Simulation summary

r2SCAN gives RbTlCa6Nb16O32 (P2, no. 3) a crystal density of 5.66 g/cm³, an energy relative to competing phases of 33 meV atom⁻¹, a crystal binding energy relative to isolated atoms of 6.53 eV per atom and a density of states at the Fermi level of 0.08 per eV per atom.
r²SCAN+rVV10 predicts that Sc3Hf2N5 (I4/mmm) has an average volume per atom of 11 A^3/atom.
DD-r²SCANH predicts that gamma-Si3N4 (Fd-3m) has an Eg^dir − Eg (DD-r2SCANH) of 0.03 eV.
r2SCAN predicts that Ba4AgGa6AsSe10S6 (Pm, no. 6) has an average volume per atom of 28 A^3/atom.
r2SCAN gives ZrGaAlSi (I-4m2) an average volume per atom of 17 A^3/atom.
r2SCAN predicts that Sc6Rh8Hg3 (P4/mmm, no. 123) has an enthalpy of formation of -0.8 eV per atom.
In the lab, La2Co14B (phase not stated) shows a saturation moment per atom of 1.17 μB (powder, 4.2 K). r2SCAN predicts that La2Co14B (P42/mnm) has a magnetic moment of 1.3 μB per atom.
r2SCAN gives Ba4HO (Imma, no. 74) a maximum on-site magnetic moment of 0.12 μ_B, a magnetisation μ0M of 0.16 T and an absolute value of the spin polarization at EF of 85 %.